Computed values

r2SCAN gives UTh<sub>2</sub>Sm<sub>2</sub>O<sub>10</sub> (space group R-3m, rhombohedral) a shear modulus G of 84 GPa and a Young's modulus of 218 GPa. HSE06 gives GaAsO4 (space group C2221) a computed minimum vertical gap between the valence and conduction bands of 5.44 eV. r2SCAN gives Rh<sub>2</sub>Pt<sub>4</sub>Pd<sub>9</sub>Cs<sub>2</sub>Te<sub>30</sub> (space group P-31m, trigonal) a K<sub>0</sub> of 46 GPa. r2SCAN predicts that Ti<sub>3</sub>Mg<sub>2</sub>O<sub>2</sub>N<sub>3</sub> (space group I4/mmm, tetragonal) has a ΔE<sub>f</sub> of -2.3 eV/atom. r²SCAN+rVV10 gives Ag3TaSe4 (space group I-42m) a computed band gap of 1.1 eV. r2SCAN gives the (001) surface of NbGeSb (space group P4/nmm) a work function Φ of 5.0 eV. r2SCAN predicts that Zr<sub>2</sub>NaPS<sub>2</sub> (space group P-3m1, trigonal) has a ρ of 4.26 g cm⁻³, an atomisation energy per atom of 5.35 eV/atom and a total DOS at the Fermi energy of 0.259 per eV per atom. HSE06 predicts that LiSb<sub>3</sub>O<sub>8</sub> (space group P2<sub>1</sub>/c, monoclinic) has a magnetic moment per atom of 0.0 μ_B/atom. r²SCAN+U predicts that Cu<sub>2</sub>PoO<sub>4</sub> (space group I4<sub>1</sub>/a, tetragonal) has a ΔE<sub>f</sub> of -1.0 eV/atom. HSE06 gives MgPt2O4(OH)F (space group P63/m) a computed band gap of 3.5 eV. r2SCAN gives AlLaN<sub>2</sub> (space group P2<sub>1</sub>/c, monoclinic) a cell volume per atom of 15 Å³ per atom. r²SCAN+rVV10 predicts that the (0001) surface plane of Ba<sub>2</sub>AsF (space group R-3m, rhombohedral) (atoms: as cut) has a depth of the valence band maximum below the vacuum level in semilocal DFT of 3.68 eV and a semilocal electron affinity χ = E<sub>vac</sub> − E<sub>C</sub> of 2.46 eV.